Simulation summary

NaLaS<sub>2</sub> (space group I4<sub>1</sub>/amd); PBE+D3; ΔH<sub>f</sub>: -2.02 eV atom⁻¹